DFT results

Cd solute atom in the Σ7 (321)/[-111] symmetric tilt GB in face-centred cubic Al, one impurity atom per 1.19 nm²; r2SCAN (remark: not checked against measurements); surface segregation energy from a substitutional site in bulk Al, solute at its most stable site on either fracture surface (negative if bound) -0.84 eV